Calculated properties

Ni atom inserted into amorphous HfAl2O5, E_F − E_VBM = E_g/2 by PBEsol on r2SCAN geometries (remark: not checked against measurements; a learned potential made the glass) -> q of the most stable charge state 1 e
amorphous In-Ga-Zn oxide (In:Ga:Zn = 1:4:1), O atom (bonded to 3 Ga; 3.14 Å from the defect) at interstitial H (charge -1; as H on metal; nearest metals Zn at 1.8 Å, In at 1.9 Å, Ga at 2.9 Å, Zn at 2.9 Å and In at 3.1 Å) by LAK on r2SCAN geometries (remark: such values missed their lab check; a learned potential made the glass; usually not the lowest form at this charge) -> nuclear quadrupole coupling constant C_Q of ¹⁷O 3.94 MHz
non-crystalline SiO2 with 1 mol of OH per 6 mol of Si (simulation cell Si36O75H6), reaction Si-OH + H2S → Si-SH + H2O of one molecule with one Si-OH bond, reaction at Si in 4-fold O coordination, cleaving a representative 1.61 Å bond to O that links 1 H and 1 Si at an angle of 117° by PBE0-D3(BJ) on r2SCAN+rVV10 geometries (remark: the glass is a bond-switching model) -> theoretical E_LUMO − E_HOMO at Γ for the starting cell without the molecule 8.18 eV, theoretical E_g(Γ) of the cell in the reactant complex 5.91 eV, theoretical Γ-point electronic gap of the cell in the reaction's final state 6.46 eV
*AlI2 + *NiCl2 → *AlClI2 + *NiCl on Al-terminated NiAl(100) by r2SCAN+rVV10//rev-vdW-DF2 (remark: the same calculation in rev-vdW-DF2 missed its lab check; an adsorbate has partly split) -> E_TS − E_IS, with the reactants adsorbed separately as the initial state 0.34 eV
monoclinic HfO2 (P21/c), aluminum-on-hafnium substitution complexed with an aluminum-on-hafnium substitution, charge -1, spin 1/2, about C1 symmetry, nucleus: O with 1 Al at 1.95 Å and 2 Hf at 2.01 to 2.03 Å, 2.54 Å from the atom with the most spin by DD-PBE0 on HSE06 geometries (remark: this charge is never the stable one) -> isotropic ¹⁷O HFCC -5.89 MHz, anisotropic ¹⁷O hyperfine coupling constant b (A∥ = a + 2b) -6.26 MHz, nuclear quadrupole coupling constant of ¹⁷O -0.74 MHz, spin density integrated over the atom's Voronoi cell 0.034 electrons
surface reaction POF3_ads → PF2O_ads + F_ads on single-crystal Pt(111) by rev-vdW-DF2 (remark: not checked against measurements) -> ΔE_rxn (species adsorbed separately) 0.19 eV
interstitial O near the Si(110)/SiO2 interface, 5.7 Å from interface 2 inside amorphous SiO2, coordinated by 1 H + 1 O in the 0 charge state and by 1 H + 1 Si in the -2 state by TASK (remark: one site in one model; one charge is only metastable; the defect moves or rebonds away from this site; not converged with the cell's size; the same calculation in HSE06 missed its lab check) -> thermodynamic transition level ε(-1/-2) relative to the Si valence band maximum -0.49 eV
zinc-blende InP (F-43m), Tc on In's site, net spin 2 μB at charge +2 and 1 μB at charge +1 by DFT (r2SCAN) (remark: one charge would lose its carrier to a band) -> mass-weighted displacement ΔQ between charge states +2 and +1 1.29 amu^½ Å, ΔR_max between charge states +2 and +1 0.03 Å
zincblende GaP (F-43m), silver-on-gallium substitution, net magnetization 1 μB (q = -1), 0 μB (q = -2) by HISS + one-dimensional multiphonon theory with HSE06 coupling (remark: from an extrapolated curve; other routes probably dominate; such values missed their lab check badly, and real capture can be far faster) -> direct multiphonon hole capture cross-section at room temperature, charge state -2 2.9e-24 cm²
vitreous InGaZnO4, reaction In-O + H2 → In-H + H-O of one molecule with one In-O bond, for a single typical 2.19 Å bond, target In 6-fold coordinated by O, leaving O 4-fold by In at 108°, 112° and 139° to the bond by rev-vdW-DF2 on r2SCAN+rVV10 geometries (remark: not checked against measurements; a learned potential made the glass; the search is unsure in glasses with a metal) -> E(pre-reaction complex) − E(empty glass) − E(free molecule) 0.71 eV
a 5-atom Mn cluster on Cu(100), unreacted with the surface by RPBE (remark: the same calculation in r2SCAN+rVV10 missed its lab check) -> heaped or upright form energy, taken relative to the flat-lying form 0.52 eV
O vacancy in amorphous In–Ga–Zn–O with a cation ratio In:Ga:Zn of 4:1:1 by HSE06 (relaxed in HSE06) (remark: a learned potential made the glass; not checked against measurements; the RPA puts such levels lower in energy; some of its traps are shallow in r2SCAN, and may ionise in a larger cell; leaves out sites that trap nothing; at some sites another trap is over 1 eV lower) -> spread (1σ) of the +2/0 defect transition level over sites, once any downhill hop has occurred in each charge state 0.28 eV
hexagonal La2O3 (P-3m1), germanium-on-lanthanum substitution, net magnetization 0 μB (q = +1), 1 μB (q = 0) by hybrid DFT (HSE06) (remark: one charge is never the lowest (negative U); such energies were too low in their lab check) -> vertical photoionization energy for electron emission from charge state 0 3.22 eV
non-crystalline In-Ga oxide of metal composition In:Ga = 3:1, O atom (bonded to 3 In and 1 Ga; 3.03 Å from the defect) at an O vacancy (charge +2; the missing O was bonded to 2 In and 1 Ga; nearest metals Ga at 2.1 Å, In at 2.5 Å, In at 2.7 Å, In at 3.1 Å and In at 3.2 Å) by DFT (r2SCAN) (remark: not checked against measurements; a learned potential made the glass; without the cell's charged background, about 0.2 eV higher per unit of positive charge; with the core hole its sign may differ) -> initial-state contribution to the O 1s binding energy shift from the average over O atoms in the defect-free film 0.40 eV, change in the atom's initial-state O 1s binding energy on introducing the defect 0.18 eV
MoH2Cp2 adsorbed on Si-terminated tetragonal MoSi2(112) precovered with 3.6 N(CH3)2 per nm², in-plane cell area 1.65 nm² by rev-vdW-DF2 -> shortest H-Si distance (adsorbate H, surface Si) 1.86 Å, largest Mo-C bond length inside the adsorbate 2.35 Å, longest C-C bond length in the adsorbate 1.44 Å, largest Mo-H bond length inside the adsorbate 1.79 Å
clean GaN(10-10), surface Ga atom (bonded to 3 N, and to Cl of the adsorbate; level with the adsorbate-free surface's top heavy atom; one of 2 alike) beside intact adsorbed AlCl3, adsorbed at a surface density of 1.01 × 10¹⁴ per cm² by r2SCAN ΔSCF on r2SCAN+rVV10 geometries (remark: its lab check passed, but had no case like this; at best metastable, as a reacted form is lower) -> Ga 2p3/2 core-level shift with respect to the substrate line 0.31 eV, initial-state term of ΔE_B(Ga 2p3/2) relative to the substrate line 0.17 eV, Ga 2p3/2 XPS shift due to final-state effects, measured from the substrate's own peak 0.14 eV
amorphous Al2O3 on an amorphous In3GaZn2O8 substrate, O atom (bonded to 3 Al at 1.79 to 1.85 Å; 2.5 Å from the defect's centre; 5.3 Å into the amorphous Al2O3 from the other interface) at an O vacancy (charge 0; 5.2 Å into the amorphous Al2O3 from the interface) in a stack by hybrid DFT (HSE06) (remark: one small model of the interface) -> ground-state O partial charge from intrinsic atomic orbitals -0.88 e
clean GaAs(110) surface, recoil ejection of Ga from the surface, one trajectory, Ga atom with 3 Ga-As bonds to the surface, 0.66 Å down from the highest atom, given 6.752 eV at 25° from the outward surface normal, random unshadowed azimuth, cell area 1.35 nm², T = 0 K by r2SCAN molecular dynamics -> local magnetic moment in the atomic spheres of the Ga at 128.36 fs 0.02 Bohr magnetons, local magnetic moment in the atomic spheres of the Ga at 154.63 fs 0.07 Bohr magnetons, local magnetic moment in the atomic spheres of the Ga at 188.46 fs 0.14 Bohr magnetons
the gas-phase silylation IrCl(CO)3 + Si2Cl6 → Ir(SiCl3)(CO)3 + SiCl4 by r2SCAN-D4//ωB97X-D3(BJ) (remark: not checked against measurements) -> enthalpy change at 298 K from the separated reactants to the singlet activated complex of step 1 of 2 99.7 kJ/mol
non-crystalline In-Zn oxide of metal composition In:Zn = 2:1, In atom (neighbours O at 2.07, 2.19, 2.22, 2.27 and 2.35 Å; H at 1.83 Å; nearest metal In at 3.12 Å; 1.83 Å from the defect) at interstitial H (charge -1; as H on metal; nearest metals In at 1.8 Å, In at 2.1 Å, In at 2.4 Å, Zn at 3.0 Å and Zn at 3.1 Å) by DFT (r2SCAN) (remark: such values missed their lab check, which had only other elements; a learned potential made the glass; usually not the lowest form at this charge) -> ¹¹⁵In C_Q -294 MHz, electric-field-gradient (EFG) asymmetry η 0.26
amorphous Ga-Zn oxide (Ga:Zn = 1:5), O atom (of a hydroxyl; neighbours Zn at 1.97 Å (which has 4 O), Zn at 2.06 Å (3 O), Zn at 2.36 Å (5 O); H at 0.984 Å; 0.98 Å from the defect) at interstitial H (charge -1; as a hydroxyl; nearest metals Zn at 2.5 Å, Zn at 2.6 Å, Zn at 2.7 Å, Zn at 2.8 Å and Zn at 2.9 Å) by LAK ΔSCF on r2SCAN geometries (remark: a learned potential made the glass; metals trap two of the electrons, and in HSE06 such forms are almost never as stable as charge +1; includes a lasting rearrangement of the glass; without the cell's charged background, about 0.2 eV higher per unit of positive charge) -> O 1s XPS binding energy shift vs. the mean over O atoms in the defect-free film 1.02 eV
surface dissociation step CH3N(CH2)CH3* + * → CH3N(CH)CH3* + H* on Al/Ru-terminated RuAl(110) by harmonic transition-state theory on rev-vdW-DF2 (remark: this method missed its lab check on barriers) -> log10(k_f/s⁻¹) at 200 °C 11.7, log10(k_f/s⁻¹) at 300 °C 11.9, log10(k_f/s⁻¹) at 400 °C 12.1, log10 k_b (s⁻¹ per site, unit coverages) at 300 °C 7.6
Pbcn-phase HfO2 with 3.12% uncompensated O vacancies on the O sublattice, Hf32O62 supercell in its lowest-energy orientation, clamped to the -2% biaxially strained (001) plane of the polar phase by HSE06 on r2SCAN+rVV10 geometries (remark: not checked against measurements) -> HOMO offset relative to the polar Pca2_1 film, with levels aligned at the anions 0.22 eV, ΔE_CBM vs polar Pca21 film (anion alignment) -0.04 eV
Ru/o-Hf0.5Zr0.5O2/Ru stack in short circuit ((111)-oriented Pca2_1 film, (0001)-oriented metal), 6 cation planes thick, ordered alloy, hcp Ru strained to fit the film, single domain, polarization counted from cubic fluorite, with Ga in place of all the outermost cations and 1/2 O removed for each outermost cation at its top interface, polarized toward the top interface, planes counted from the interface that the polarization points away from by r2SCAN+rVV10 (remark: not checked against measurements; an interface reacted) -> polar cation–anion offset (out of plane, cation plane no. 1) 0.18 Å, polar cation–anion offset (out of plane, cation plane no. 2) 0.21 Å, polar cation–anion offset (out of plane, cation plane no. 3) 0.20 Å, polar cation–anion offset (out of plane, cation plane no. 4) 0.21 Å, polar cation–anion offset (out of plane, cation plane no. 5) 0.19 Å